Computed values

crystal; space group; method; result
WSCl4; P-1; HSE06+D3(BJ); lowest Γ-point phonon frequency excluding acoustic modes (imaginary reported as negative) 43.59 cm^-1
Pb3SiO8; R-3; M06-2X; calculated smallest valence-to-conduction band gap at the same k-point 3.753 eV